{"formula": "gaseous SiCl3(NHEt)", "xc": "PBE0-D3(BJ)", "shortest Si-Cl distance (centre to ligand) [Å]": 2.033, "longest Si-Cl distance (centre to ligand) [Å]": 2.045, "Si-N distance (centre to ligand) [Å]": 1.676, "intrinsic atomic orbital charge on the central Si [e]": 1.24, "Bader charge on the central Si [e]": 3.02}
{"formula": "gaseous SiCl3I⁻", "case": "doublet, anion of: trichloroiodosilane", "xc": "ωB97X-D3(BJ)", "shortest Si-Cl distance (center to ligand) [Å]": 2.105, "longest Si-Cl distance (center to ligand) [Å]": 2.183, "Si-I distance [Å]": 2.742, "smallest Cl-Si-Cl angle [degrees]": 99, "largest Cl-Si-Cl angle [degrees]": 103, "smallest Cl-Si-I angle [degrees]": 99}
{"formula": "gaseous SiCl3(Me-amd)⁺", "case": "doublet, cation of: trichloro(N,N'-dimethylacetamidinato)silane", "xc": "ωB97X-D3(BJ)", "shortest Si-Cl distance (center to ligand) [Å]": 2.022, "longest Si-Cl distance (center to ligand) [Å]": 2.043, "shortest Si-N distance (center to ligand) [Å]": 1.892, "longest Si-N distance (center to ligand) [Å]": 2.146, "smallest Cl-Si-Cl angle [degrees]": 103, "largest Cl-Si-Cl angle [degrees]": 119}
{"formula": "gaseous SiCl2(OMe2)", "xc": "PBE0-D3(BJ)", "shortest Si-Cl distance (centre to ligand) [Å]": 2.124, "longest Si-Cl distance (centre to ligand) [Å]": 2.140, "Si-O distance (centre to ligand) [Å]": 2.028, "intrinsic atomic orbital charge on the central Si [e]": 0.54, "Bader charge on the central Si [e]": 1.55}
{"formula": "gaseous SiCl3(NH3)", "case": "name: amminetrichlorosilicon", "xc": "ωB97X-D3(BJ)", "shortest Si-Cl distance (center to ligand) [Å]": 2.070, "longest Si-Cl distance (center to ligand) [Å]": 2.088, "Si-N distance [Å]": 2.419, "smallest Cl-Si-Cl angle [degrees]": 104, "largest Cl-Si-Cl angle [degrees]": 108, "smallest Cl-Si-N angle [degrees]": 86}